With r2SCAN meta-GGA, we obtain for Mn$_2$O$_3$Se$_2$Y$_2$ (space group I4/mmm) a density of 5.50 g/cm³ and a cohesive energy of 5.63 eV/atom.
With r2SCAN meta-GGA, we obtain for strontium zincate (space group P4/nmm) a density of 4.90 g/cm³ and a cohesive energy of 4.30 eV/atom.